Q: What does r2SCAN+rVV10 give for a short-circuited capacitor of tetragonal P4mm PbZr0.5Ti0.5O3(001) with O-terminated IrO2(101) electrodes (11 cation planes thick, ending in PbO, ordered alloy, rutile IrO2 strained to fit the film, single domain, at the interface that the polarization points away from) (remark: not checked against measurements; the electrode is strained by up to 5.9%; an interface reacted; the film reconstructed here)?
A: The areal density of contacts from the film's Pb to the electrode's Ir is 9.4 per nm², the shortest length of contacts from the film's Pb to the electrode's Ir is 2.83 Å and the mean length of contacts from the film's Pb to the electrode's Ir is 3.20 Å.

Task: estimate the r2SCAN+rVV10 result for t-PbZr0.5Ti0.5O3(001) (space group P4mm) between Ir-terminated IrAl(001) electrodes in short circuit (16 cation planes thick, ending in (Zr,Ti)O2 below and PbO above, ordered alloy, CsCl-type IrAl strained to fit the film, abrupt single-domain model, polarized toward the top interface, at the interface that the polarization points toward) (remark: not checked against measurements; the electrode is strained by up to 5.7%).
Answer: areal density of contacts from the film's Pb to the electrode's Ir 6.3 per nm², shortest length of contacts from the film's Pb to the electrode's Ir 2.67 Å and mean length of contacts from the film's Pb to the electrode's Ir 2.67 Å